Computed values

Au1 C2 Sn1 V4 (space group No. 187) | DFT (r2SCAN) | mean Bader effective charge Q_B of V: 1.29 e | mean Bader effective charge Q_B of Au: -0.90 e | mean Bader effective charge Q_B of Sn: -0.61 e | mean Bader effective charge Q_B of C: -1.84 e
Mn2 Nb1 O24 P6 Ti3 (space group No. 146) | r2SCAN+U | ΔE_hull: 17 meV atom⁻¹ | calculated density: 3.31 g/cm3